Simulation summary

Compound; Space group; Case; experiment; Theory; Result
W2P; P4/nmm, no. 129; no spin; -; PBE; ΔH_f -0.15 eV atom⁻¹
ScGaN2; P3m1, no. 156; -; -; r2SCAN; ΔH_f -1.23 eV atom⁻¹
Co4ZnAl3; Im-3m, no. 229; compare: mixture; -; RPBE against the same mixture; E_RPBE(compound) − E_RPBE(competing-phase mixture) 19 meV per atom
CsSnBrCl2 perovskite; P4/mmm, no. 123; -; -; r²SCAN+rVV10; "calculated density 3.78 g cm⁻³; formation energy ΔE_cp relative to the most competing phases 23 meV per atom"
LiNiO2; I4_1/amd, no. 141; -; -; r²SCAN+U+rVV10; magnetization M 0.00 Bohr magnetons per atom
(SBr3)(BBr4); Pc; -; -; HSE06; calculated E_g 2.52 eV
CsGaCl4; Cc; -; -; HSE06; calculated E_g 5.79 eV
beta-ZrSi; Cmcm; -; ZrSi (orthorhombic): density = 5.66 g/cm³; r2SCAN; "calculated density 5.62 g cm⁻³; cohesive energy E_c 6.16 eV atom⁻¹; density of states at the Fermi level 0.244 per eV per atom"
Cs2TlInTe4; I-42m, no. 121; -; -; r²SCAN+rVV10; magnetization M 0.00 Bohr magnetons per atom
NaBTeO5; P-1, no. 2; -; -; r2SCAN; magnetization M 0.00 Bohr magnetons per atom
Cu2Sb; P4/nmm, no. 129; -; density = 8.339 g/cm³; r²SCAN+D4; "calculated density 8.67 g cm⁻³; density of states at the Fermi level 0.263 per eV per atom"
MnCr2O6; C2/m, no. 12; -; -; r2SCAN; volume 9.9 Å^3/atom